Calculated properties

When Mn3FeAl2B4 (Cm) is calculated with DFT-PBEsol, the atomic volume is 9.0 A^3/atom.

We ran DFT (r2SCAN) on NaF3 (R-3m) and found that its atomic volume is 14.9 A^3/atom.

We ran r²SCAN+rVV10 on NbW3Ni4Ge4 (Pm) and found that its atomic volume is 13.5 A^3/atom.

When Ti6VCrMn8 (I4/mmm) is calculated with DFT (r2SCAN), the atomic volume is 12.5 A^3/atom.

When RuCo2Ni3Al6 (Pmm2) is calculated with MACE-MPA-0 (machine-learned potential), the atomic volume is 12.2 A^3/atom.

When MgZrZnSn (P-1) is calculated with hybrid DFT (HSE06), the atomic volume is 19.6 A^3/atom.

When NbW3Co3NiGe4 (Pm) is calculated with hybrid DFT (HSE06), the atomic volume is 13.3 A^3/atom.

When Ni5Cu6 (C2/m) is calculated with DFT-PBEsol, the atomic volume is 10.8 A^3/atom.